Computed values

formula, symmetry, system, method, result
SrSb3, Pm-3m, -, PBEsol, net spin moment 0.00 μB/atom
HfZrN2, R-3m, "wavelength: 633, thickness: 10", "PBEsol, for the best-conducting or the mean polarisation", lowest plasmon energy (best-conducting or mean polarization) 3.19 eV
Na2CaTiS4, P2, -, r²SCAN, ΔEf -1.69 eV/atom
Ta2AlC MAX phase, P63/mmc, -, "r²SCAN, from the Fermi surface", ⟨ħω_p⟩ 5.07 eV
Cs2Pd3Bi3, P-6m2, -, PBEsol, "lowest intraband plasma frequency over all polarization directions 1.08 eV; ωp (maximum over directions) 3.90 eV; rms Fermi velocity 4.05 10⁵ m/s; product of bulk resistivity and electron mean free path 37.0 10⁻¹⁶ Ω m²; (ρλ)_min (best transport axis) 15.0 10⁻¹⁶ Ω m²; resistivity × electron MFP, worst axis 136.1 10⁻¹⁶ Ω m²"
AgGeBSe4, I-4, -, r²SCAN+rVV10, net spin moment 0.00 μB/atom
SrAgI, P-3m1, -, "r²SCAN+rVV10, for the best-conducting or the mean polarisation", photon energy at which the imaginary part of the interband dielectric function reaches 1 (highest-conductivity polarization or polarization average) 0.46 eV; lowest plasmon energy (best-conducting or mean polarization) 2.53 eV
HfNiSb, Pnma, -, r²SCAN, net spin moment 0.00 μB/atom